Na4RuH6 (R-3c), Rh substituting for Ru, 1 in 4 / MACE-MPA-0+D3(BJ) (machine-learned potential) / substitution energy -0.13 eV
WMoS₄ (Cmm2), 2D form, layer count 1 / BEEF-vdW / ionization potential 6.14 eV
MnGa4 (Im-3m) / PBEsol+DMFT / highest long-lived on-site d-electron moment in the paramagnetic (PM) phase 0.660 Bohr magnetons / max. d-shell μ_inst 1.986 Bohr magnetons
RuPd₂NiGe₂ (001) (P4₂/nmc), d_slab = 12.7 Å / DFT (LDA) (remark: doubtful: it includes the strain energy of another functional's geometry) / surface energy σ 1.52 J/m2
Y₂GaSi₂ (Immm) / SCAN+rVV10 / density of states within about 0.2 eV of the Fermi energy 0.448 states/eV per atom
Sr4SbAsBr2 (I-4m2) / GLLB-SC / hole conductivity effective mass (directional harmonic mean) 0.726 mₑ
TaNbAs₂Se₂ (C2/c) / r2SCAN+SOC / volume per atom 19.0 Å^3/atom
PtInF₆ (P1̄), neutral In-site vacancy, 32 atoms/cell / DFT-r2SCAN / density of states within about 0.4 eV of the Fermi energy 0.193 states/eV per atom